Simulation summary

compound & symmetry & theory & permittivity at 633 nm (ε1) & permittivity at 633 nm (ε2) \\
\hline
Ca2LaRuC4 & No. 12 & r2SCAN & 8.9 & 9.8 \\
Pd3Ag4Au & Immm & r2SCAN & -9.0 & 14 \\
CaIr4Ge6 & No. 121 & r2SCAN & 17 & 8.9 \\
CaSc3Al8 & R3m & r2SCAN & 1.5 & 34 \\
Ag2Zn & P-62m & r2SCAN & -16 & 18 \\
Sr3RhCu & No. 11 & r2SCAN & -0.77 & 15 \\
Co4RhS8 & No. 12 & r2SCAN & 6.9 & 17 \\
Y3ZnAl2 & No. 123 & r2SCAN & 1.3 & 29 \\
PdPtAl2 & No. 4 & r2SCAN & -1.8 & 18 \\
La4YSe5 & I4/m & r2SCAN+rVV10 & -1.9 & 2.6 \\
CaLaY2Te4 & No. 10 & r2SCAN+rVV10 & 0.18 & 2.6 \\
Ba2Zn2Ga3 & No. 12 & r2SCAN & 0.40 & 15 \\
Zr5H8 & No. 87 & r2SCAN & -0.39 & 16 \\
Y3Ni3Ir & No. 63 & r2SCAN & -1.3 & 22 \\
FePd4Cu4 & No. 139 & r2SCAN & -12 & 23 \\
La2Cu4AlSn3 & No. 115 & r2SCAN & 2.1 & 18 \\
LaMg2Au2Sn2 & No. 166 & r2SCAN & 7.7 & 23 \\
La2NiPdGe4 & No. 38 & r2SCAN & 2.4 & 15 \\
Ba2Pt3AgSi4 & No. 115 & r2SCAN & -8.0 & 12 \\
Sc2MgTi & No. 123 & r2SCAN & -4.0 & 20 \\
Ir5Ga6 & No. 71 & r2SCAN & 1.0 & 25 \\
CsTa4S8 & No. 166 & r2SCAN+rVV10 & -0.73 & 2.5 \\
LaIrAl & No. 57 & r2SCAN & 6.4 & 25 \\
CoAl2 & I4/mmm & r2SCAN & 16 & 21 \\
ordered YSb0.5P0.5 & No. 166 & r2SCAN+rVV10 & 6.7 & 9.7 \\
Y3AgAl8 & No. 160 & r2SCAN & -2.5 & 33 \\
NbNi8RhAl2 & No. 123 & r2SCAN & -9.1 & 34 \\
FePtAl & No. 63 & r2SCAN & -7.0 & 18 \\
YCu4In & F-43m & r2SCAN & -19 & 40 \\
La2Cu4InAl3 & P-4m2 & r2SCAN & -0.70 & 13 \\
Sc5Co2Au & No. 140 & r2SCAN & -3.4 & 21 \\
Au5Zn2Al2 & No. 12 & r2SCAN & -16 & 19 \\